Computed values

We ran ωB97M-V//ωB97X-D3(BJ) on the gas-phase formation of SiH₄ and CH₃OH from SiH₃OCH₃ and H₂ by protonolysis (remark: this method missed its lab check on activation energies) and found that its ΔH‡(298 K) relative to separated reactants on the singlet surface is 211.4 kJ mol⁻¹.
When the C interstitial (Cᵢ) in orthorhombic lead(II) zirconate is calculated with HSE06 (remark: a lower state may be missing; this method missed its lab check), the q_max (stable charge states) is 4 e and the lower limit of the stable charge states is -2 e.